DFT results

Crystal	Space group	System	Functional	Result	measured
Ba4O3(0001)	R-3m, #166	-	r²SCAN+rVV10	surface energy 0.56 J/m2	-
ordered Cd0.375Zn0.625Br2	C2, #5	-	r²SCAN with spin-orbit coupling	spin splitting at the valence edge in r2SCAN 0.000 meV; linear coefficient of the valence edge's spin splitting in r2SCAN 0.01 eV Å; share of Rashba's pattern in the valence edge's spins in r2SCAN 0.00 %; spin splitting at the conduction edge in r2SCAN 0.000 meV; linear coefficient of the conduction edge's spin splitting in r2SCAN 0.01 eV Å	-
IrOsBaP2	I-4m2, #119	-	r2SCAN meta-GGA	density 9.58 g/cm³; energy above competing phases -26 meV/atom; cohesive energy 5.75 eV/atom; states at Fermi level 0.34 per eV per atom	-
Nb2O3F3	R-3m, #166	-	r²SCAN+rVV10	formation energy -3.15 eV/atom	-
beta-manganese dioxide	P4_2/mnm, #136	gap: HSE06, wavelength: 589, thickness: 500	r²SCAN+U with independent particles and HSE06's gap, at long wavelengths	long-wave refractive index by independent particles 2.82; long-wave birefringence by independent particles 0.128	refractive index = 2.4 (pyrolusite, at 589 nm)
VSiO3	R-3	temperature: 300	Boltzmann equation in r²SCAN+U	mean width of the phonons, as a share of their frequency, at 300 K by the Boltzmann equation in r2SCAN+U 0.74 %; share of the lattice thermal conductivity that is tunnelling between modes at 300 K by the Boltzmann equation in r2SCAN+U 1.10 %	-
AuRa(101)	Pnma, #62	-	r2SCAN meta-GGA	surface energy 0.47 J/m2	-
Cu3VO6	Cmc21	-	r²SCAN+U	largest atomic moment 0.70 μB; magnetisation 0.00 T; lead of parallel spins over the best other order -1 meV per magnetic atom	-
Mo2WO6	P-31m, #162	-	HSE06 hybrid DFT	calculated least direct gap 1.39 eV; density 8.04 g/cm³	-
AgLa3	P4/mmm, #123	-	r²SCAN+rVV10	largest atomic moment 0.30 μB; magnetisation 0.00 T; size of the spin polarisation at Fermi level 0.00 %; lead of parallel spins over the best other order -61.5 meV per magnetic atom	-
Zr3O	P6_322, #182	-	r2SCAN meta-GGA	formation energy -1.52 eV/atom	-
WCu4O5	I-4, #82	temperature: 300	derived from AMSET without the carriers' screening of phonons (r²SCAN's bands fitted to HSE06's, with spin-orbit coupling), and from the phonons' Boltzmann equation (r²SCAN+U)	peak figure of merit with holes at 600 K for the lattice scaled from 300 K 0.54	-